Computed values

Task: estimate the r2SCAN+rVV10 result for the reaction N-H* + MoCl5 → N-MoCl4* + HCl at a full inhibitor layer of methanesulfonic acid (bound by MeSO3H + NH2* → CH3SO3* + NH3; 3.4 per nm²) on amorphous Si3N4 with 4.3 NH2 and 4.3 NH per nm² (1.16 nm² cell) (remark: an unconfirmed saddle; one patch of a glass that a learned potential made; the slab has a lower form).
Answer: Bader partial charge on the reacting N atom in the transition-state structure -1.89 e, Bader partial charge on the reacting H atom in the transition-state structure 0.44 e, Bader partial charge on the reacting Mo atom in the transition-state structure 2.20 e and Bader partial charge on the reacting Cl atom in the transition-state structure -0.59 e